At the HSE06 level, ordered ScIn0.5Ga0.5O3 (space group P1) (P1 ordered phase, 57% dissimilar pairs) (remark: doubtful: it includes the strain energy of another functional's geometry) shows a total energy minus that of the Cm configuration in which 29% of pairs are unlike of -11.33 meV per atom.